First-principles data

formula & case & method & calculated bandgap [eV] \\
\hline
gallium(II) sulfide (GaS) & 2D sheet & HSE03 & 3.07 \\